{"compound": "ordered BaZr0.5Hf0.5O3", "space_group": "No. 123", "method": "G0W0+BSE", "refractive index at 589 nm with excitons": 2.149}
{"compound": "Ba2 La1 O6 Ru1", "space_group": "No. 148", "system": "+1% uniaxial strain along [11-20]", "method": "PET-OMat-S (machine-learned potential)", "remark": "not the ground state; without LO-TO splitting", "highest zone-center phonon [cm⁻¹]": 701}
{"compound": "Ir1 Sr2", "space_group": "No. 225", "method": "r²SCAN", "density of states within about 0.2 eV of the Fermi level [states/eV per atom]": 0.887, "mean Fermi velocity [10⁵ m/s]": 3.568, "shear modulus (Hill average) [GPa]": 17.44, "Young's modulus (Hill average) [GPa]": 45.90, "elastic constant C11 [GPa]": 92.29, "elastic constant C12 [GPa]": 16.12}
{"compound": "ordered PdTeI0.5Br1.5", "space_group": "No. 6", "method": "r2SCAN+D3(BJ)", "remark": "doubtful: the gap is so narrow that the bands may be inverted", "electron effective mass [electron masses]": 0.50}
{"compound": "Pb1 Se1 Sn4 Te4", "space_group": "No. 139", "method": "DFT-LDA", "remark": "doubtful: it includes the strain energy of another functional's geometry", "formation energy [eV per atom]": -0.30}
{"compound": "Cu2 Ge1 Mn1 Se3 Te1", "space_group": "No. 8", "method": "r²SCAN", "lowest optical phonon at the zone centre (negative if imaginary) [cm⁻¹]": 52.40}
{"compound": "Bi1 Te1", "space_group": "No. 225", "experiment": "a = 6.47 Å (halite, 298 K); Bi1 Te1 (tsumoite, P-3m1): density = 8.16 g/cm³ (natural mineral, directly measured)", "method": "r²SCAN", "density [g/cm³]": 8.253, "mean distance to the nearest neighbour [Å]": 3.235, "lattice constant a [Å]": 6.470, "mean distance from the Bi site to its 6 nearest neighbours [Å]": 3.235}
{"compound": "Pb3Si5", "space_group": "R3m", "method": "r²SCAN", "lowest optical phonon at the zone centre (negative if imaginary) [cm⁻¹]": 34.00}